Calculated properties

Q: What does r2SCAN give for an In atom (neighbours O at 2.05, 2.07, 2.13, 2.29 and 2.45 Å; nearest metal Zn at 3.17 Å; 2.66 Å from the defect) at an O vacancy holding two H (charge +1; as two H on metals; the missing O was bonded to 1 Ga and 3 Zn; nearest metals Zn at 1.8 Å, Zn at 1.9 Å, Zn at 2.6 Å, Ga at 3.1 Å and In at 3.4 Å) in a-InGaZnO4 (remark: a learned potential made the glass; the structure isn't a minimum in HSE06; this form is never the stable one in HSE06)?
A: The s-orbital spin population in the atom's PAW sphere is -0.003 electrons, the p-projected spin density integrated over the atomic PAW sphere is -0.003 electrons and the on-site d spin population (PAW sphere) is -0.001 electrons.